With the spin-polarised Bethe-Salpeter equation (on G0W0's levels from HSE06), we obtain for CaMg14NiO16 (Pmmm) a lowest ligand-field (d→d) transition energy in the Bethe-Salpeter approach of 0.80 eV.
Calculations on Cu1 F1 Na1 O4 S1 (C2/c) with the spin-polarised Bethe-Salpeter equation (on G0W0's levels from HSE06) yield a lowest ligand-field (d→d) transition energy in the Bethe-Salpeter approach of 0.62 eV.
Calculations on Mg4 O5 V1 (C2/m) with the spin-polarised Bethe-Salpeter equation (on G0W0's levels from HSE06) yield a lowest ligand-field (d→d) transition energy in the Bethe-Salpeter approach of 1.43 eV.
Calculations on Li2 Ni1 O2 (P-3m1) with the spin-polarised Bethe-Salpeter equation (on G0W0's levels from HSE06) yield a lowest ligand-field (d→d) transition energy in the Bethe-Salpeter approach of 0.94 eV.
With the spin-polarised Bethe-Salpeter equation (on G0W0's levels from HSE06), we obtain for Ni2SiO4 (Fd-3m) a lowest ligand-field (d→d) transition energy in the Bethe-Salpeter approach of 1.01 eV.
With the spin-polarised Bethe-Salpeter equation (on G0W0's levels from HSE06), we obtain for NiCO3 (R-3c) a lowest ligand-field (d→d) transition energy in the Bethe-Salpeter approach of 0.79 eV.
With the spin-polarised Bethe-Salpeter equation (on G0W0's levels from HSE06), we obtain for NiNb2O6 (P42/mnm) a lowest ligand-field (d→d) transition energy in the Bethe-Salpeter approach of 0.71 eV.
Calculations on spinel HgCr2O4 with the spin-polarised Bethe-Salpeter equation (on G0W0's levels from HSE06) yield a lowest ligand-field (d→d) transition energy in the Bethe-Salpeter approach of 2.07 eV.
With the spin-polarised Bethe-Salpeter equation (on G0W0's levels from HSE06), we obtain for Cu2 O3 Sr1 (Cmmm) a lowest ligand-field (d→d) transition energy in the Bethe-Salpeter approach of 2.18 eV.
Calculations on PdV2O6 (P42/mnm) with the spin-polarised Bethe-Salpeter equation (on G0W0's levels from HSE06) yield a lowest ligand-field (d→d) transition energy in the Bethe-Salpeter approach of 0.79 eV.